Cs₃SO₄H [No. 215] by vdW-DF2 => bulk modulus 29 GPa
HgZnSe₂ [No. 31] by PET-OMAD-S (machine-learned potential) => volume 25.3 Å³/atom
MgGa2SeSTe2 [P1] by DFT-r2SCAN => hole mass (harmonic mean over directions) 0.371 m_e
ScRhCu2 [P4/mmm] by DFT-PBEsol => formation energy -0.46 eV/atom
In₂BAlSb₄ [No. 6] by DFT (LDA) => density of states within about 0.2 eV of the Fermi level 0.084 states/eV per atom
Pt₃Ag₅ [No. 166] by DFT-HSE06 => formation energy -0.04 eV/atom
PbGe₇ [No. 115] by HSE12 => bulk modulus 65 GPa
Ba4SrAu2S8 [I4/mmm] by DFT (LDA) (remark: doubtful: it includes the strain energy of another functional's geometry) => formation energy -1.52 eV/atom
AlInO2 [I4mm], +1% uniaxial strain along [110] by r2SCAN+D4 => volume 15.0 Å³/atom
TiAg₃ [No. 194] by HSE03 (remark: doubtful) => volume 17.8 Å³/atom
CsI₂ [No. 12], under biaxial strain of +2% in the (100) plane by PET-OMAD-S (machine-learned potential) => energy relative to the unstrained cell 1.597 meV/atom, mean in-plane stress, positive in tension 0.230 GPa
LaRu₂SiAs [No. 107], P = 6 GPa by DFT-r2SCAN => density of states within about 0.2 eV of the Fermi level 0.409 states/eV per atom
Mg5ZnTe6 [P-31m] by WC (remark: doubtful: it includes the strain energy of another functional's geometry) => formation energy -0.72 eV/atom
AlYZn4 [P6/mmm] by DFT-HSE06 (remark: without LO-TO splitting) => highest zone-center phonon 216 cm-1
VMo₂W₃ [No. 123] by DFT-HSE06 => density of states within about 0.2 eV of the Fermi level 0.365 states/eV per atom, shear modulus (Hill average) 133.2 GPa, Young's modulus (Hill average) 347.5 GPa, elastic constant C11 526.8 GPa, elastic constant C12 185.1 GPa, elastic constant C13 179.7 GPa
NiSnO3 [R3c] by DFT-r2SCAN (remark: not the ground state) => lowest optical phonon at the zone centre (negative if imaginary) 165.4 cm⁻¹
BaHfAu₂Ga₂ [No. 187] by PET-OMat-S (machine-learned potential) => elastic constant C44 19.47 GPa, Poisson's ratio (Hill average) 0.308, longitudinal speed of sound in a polycrystal 3.363 km/s, transverse speed of sound in a polycrystal 1.770 km/s, elastic Debye temperature 206.3 K
BaGeAs2O8 [C2/m], +1% biaxial strain in the (001) plane, other dimensions held by DFT-HSE06 (remark: without LO-TO splitting) => highest zone-center phonon 954 cm-1
Ca₂PtO₄ [No. 65] by DD-r2SCANH => calculated smallest direct gap 4.333 eV
CsRbMgSe₂ [No. 119] by HSE12 => calculated band gap 2.27 eV
CaMgBiH [No. 129] by DFT-r2SCAN (remark: without LO-TO splitting) => highest zone-center phonon 775 cm-1
GeSiS₂Se₂ [No. 5] by DFT-PBEsol => electron effective mass 0.59 m_e
Sc₃Pt₂Zn [No. 123] by DFT-r2SCAN => Drude plasma energy (mean over directions) 5.136 eV, Drude plasma energy (in the basal plane) 5.913 eV, Drude plasma energy (along c) 3.037 eV, resistivity times mean free path, ρλ (mean over directions) 11.68 10⁻¹⁶ Ω m², resistivity times mean free path, ρλ (in the basal plane) 9.058 10⁻¹⁶ Ω m², resistivity times mean free path, ρλ (along c) 27.65 10⁻¹⁶ Ω m²
nickel digermanide [No. 225] by rSCAN => calculated band gap 0.00 eV